Computed values

S substituting for Si at the coincidence interface of tetragonal MoSi2(110) with Ru(0001), areal solute density 1/1.24 nm⁻², commensurate 7:19 surface cells, θ = 4.2°, ε(Ru) = 1.6%, 1.3% / DFT (r2SCAN) (remark: not checked against measurements; an idealized interface, with no sites tried inside the Ru; the conductor would break within itself first) / free-surface segregation energy from a substitutional site in bulk MoSi2 (negative if bound) (solute on the Ru fracture surface) -3.30 eV
Cd_B defect in a freestanding h-BN monolayer / hybrid DFT (HSE06) (remark: the conduction band edge is a weakly bound state; such values missed their lab check) / (0/+) defect level below the bottom of the conduction band 5.55 eV / (-/0) defect level below the bottom of the conduction band 3.43 eV
isolated system of two neutral rubidium atoms, energies in the center-of-mass system, collision at zero impact parameter, lowest state found / scalar-relativistic ωB97M-V (remark: not checked against measurements) / turning-point distance for a collision energy of 1000 eV 0.630 Å / turning-point distance for a collision energy of 3000 eV 0.4471 Å
decomposition of chemisorbed or physisorbed CH₃N(CH₂)CH₃ to surface-bound CH₃N(CH₂)CH₂ and H on Al/Sc-terminated Al₃Sc(111) / rev-vdW-DF2 (remark: this method missed its lab check) / activation energy from the adsorbed reactant 1.24 eV